Computed values

Ta3NbO10 (space group Pmm2), +1.5% biaxial strain in the (001) plane; PBE; reciprocal of the direction-averaged inverse hole effective mass: 1.914 m₀; total energy per atom referenced to zero strain: 5.977 meV per atom; average in-plane normal stress (+ tensile, − compressive): 5.330 GPa
3C-SiC, under +2.4% shear between [001] and [110]; PBE+D4; reciprocal of the direction-averaged inverse hole effective mass: 0.525 m₀; total energy per atom referenced to zero strain: 4.696 meV per atom; tangential stress: 6.098 GPa [lab value: unstrained SiC (3C, F-43m): hole mass = 0.45 m_e]
WMoS₂Se₂ (space group P6̄m2), -1% [11̄00] uniaxial strain; GFN1-xTB (tight binding) (remark: doubtful: it relaxed to a cell whose proportions differ from the given one's by over 8%); reciprocal of the direction-averaged inverse hole effective mass: 1.092 m₀; total energy per atom referenced to zero strain: 0.939 meV per atom; longitudinal stress in uniaxial tension (+) or compression (−): -1.646 GPa
Na₃SbS₃ (space group R3c), pressurized to 6 GPa; PBEsol; reciprocal of the direction-averaged inverse hole effective mass: 0.574 m₀
Na₂PtO₃ (space group Fddd), biaxially strained by -1% in the (001) plane; WC; reciprocal of the direction-averaged inverse hole effective mass: 1.913 m₀
SbI₃Cl₈ (space group P1̄), +1% strain along [100], no Poisson relaxation; PBE+D3(BJ) (remark: doubtful); reciprocal of the direction-averaged inverse hole effective mass: 3.224 m₀
Sc₂InN₃ (space group P3̄m1), +2% [0001] uniaxial strain; PBEsol; reciprocal of the direction-averaged inverse hole effective mass: 0.411 m₀; total energy per atom referenced to zero strain: 5.044 meV per atom; longitudinal stress in uniaxial tension (+) or compression (−): 6.913 GPa
CSi2O6 (space group C2); mBJ; reciprocal of the direction-averaged inverse hole effective mass: 3.140 m₀
LaYAl₂O₆ (space group R32), +2.4% [112̄0] uniaxial strain; LDA (remark: doubtful: the cells may differ in a second way, such as a distortion that only some of them made, so their differences needn't come from the stated change); reciprocal of the direction-averaged inverse hole effective mass: 1.042 m₀
GeSi₃C₃Sn (space group C2); SCAN (remark: doubtful: the k-points may have missed a band edge, or a crossing of bands); reciprocal of the direction-averaged inverse hole effective mass: 0.565 m₀
TlPbI₃ (space group Pm3̄m), pressurized to 4 GPa; rVV10; reciprocal of the direction-averaged inverse hole effective mass: 0.059 m₀
BaPSe₃ (space group P2₁/c), -0.8% [001] uniaxial strain; PBE; reciprocal of the direction-averaged inverse hole effective mass: 1.105 m₀; total energy per atom referenced to zero strain: 0.202 meV per atom; longitudinal stress in uniaxial tension (+) or compression (−): -0.263 GPa
MgGeO₃ (space group R32), biaxially strained by +2.4% in the (0001) plane; PBEsol (remark: doubtful); reciprocal of the direction-averaged inverse hole effective mass: 2.250 m₀
Ga₅AlN₆ (space group P3m1); PBEsol; reciprocal of the direction-averaged inverse hole effective mass: 0.523 m₀
cubic KCdF3 (space group Pm-3m), at 3 GPa; r2SCAN (remark: doubtful); reciprocal of the direction-averaged inverse hole effective mass: 0.966 m₀
In₂Ga₄P₅As (space group Cm), -2.4% [100] uniaxial strain; revPBE; reciprocal of the direction-averaged inverse hole effective mass: 0.234 m₀